With DFT-LDA, we obtain for BaZrAs<sub>2</sub> [P6<sub>3</sub>/mmc] a density of states N(E) averaged over approximately E<sub>F</sub> ± 0.2 eV of 0.212 states/eV per atom.

Calculations on In3Ag2Co2Sb3 [P3m1] (-2.4% uniaxial strain along [1-100]) with rev-vdW-DF2 yield a density of states N(E) averaged over approximately E<sub>F</sub> ± 0.2 eV of 0.597 states/eV per atom, an elastic strain energy of 1.832 meV/atom and a uniaxial stress (+ tensile, − compressive) of -1.273 GPa.

Calculations on Hf<sub>3</sub>Zr<sub>3</sub>PtSb<sub>2</sub> [P-62m] (+2% biaxial strain in the (0001) plane) with MS-B86bl yield a density of states N(E) averaged over approximately E<sub>F</sub> ± 0.2 eV of 0.524 states/eV per atom and a mean in-plane stress (negative in compression) of 4.475 GPa.

Calculations on SrMg2Hg6 [Immm] with HSE06 hybrid DFT yield a density of states N(E) averaged over approximately E<sub>F</sub> ± 0.2 eV of 0.319 states/eV per atom.